GGA-PBEsol predicts that a sheet of InGaSeTe has a calculated maximum bandgap in the neighbourhood of the Fermi energy of 0.412 eV and a calculated HOMO-LUMO energy gap ΔEHL of 0.412 eV.
r2SCAN+rVV10 gives Pt₈Ag in P-31m, trigonal a DOS near EF (about ±0.2 eV) of 1.381 states/eV per atom.
GGA-PBEsol gives Cu substituting for Ni (next to 8 Ni and 5 Si) in IrNi3Si2 in Pmc21 (1 in 12) an energy of substitution of 0.67 eV.
r2SCAN+rVV10 gives the (010) surface of TlHfSe2Cl in P21/m (11.3 Å film) a conduction band minimum below the vacuum level of 3.83 eV.
PET-MAD-S 1.6 (machine-learned potential) predicts that HgP₂ in P4₃2₁2, tetragonal has an elastic stiffness c44 of 27.35 GPa, a Poisson's ratio from the Hill-averaged bulk and shear moduli of 0.288, a polycrystalline P-wave velocity of 3.758 km/s, a polycrystalline shear wave velocity of 2.049 km/s and a θD from the mean sound velocity of 238.3 K.
DFT-LDA predicts that a neutral Se vacancy (next to 3 Cu and 1 Ti) in TiCu₆GeSe₈ in I-4m2, tetragonal (32-atom host supercell, chemical potentials taken from the elemental phases) (remark: doubtful: it includes the strain energy of another functional's geometry) has a formation energy of 2.54 eV.
GGA-PBEsol predicts that NiAlGe in F-43m has a DOS near EF (about ±0.2 eV) of 0.342 states/eV per atom and an average Fermi velocity of 8.937 10⁵ m/s.
GGA-PBEsol gives Cu₄Li₃ in C2/m, monoclinic a DOS near EF (about ±0.4 eV) of 0.297 states/eV per atom.